Relaxed structures from a DFT study of these cases:
- the sublimation HgI2(s) → HgI2(g); layered structure
- the sublimation 2 HgI2(s) → Hg2I4(g); layered structure
- gaseous HgI2 in the saturated vapor over solid HgI2; layered structure
- gaseous Hg2I4 in the saturated vapor over solid HgI2; layered structure
- gaseous Hg2I4, the dimer of HgI2

They can include metastable forms, forms that only their symmetry keeps from distorting, and reference structures, such as a clean host or a free molecule. Many lattices were held, and may come from another functional.

The crystal (HgI2), relaxed in rev-vdW-DF2 with the lattice free:
{"group": "I4_1/amd", "origin": 2, "cell": {"a": 8.962, "c": 24.418}, "sites": [["Hg", "16h", 0, 0.0042, 0.8104], ["I", "8e", 0, 0.25, 0.0126], ["I", "8e", 0, 0.25, 0.2611], ["I", "16g", 0.236, 0.014, 0.375]]}
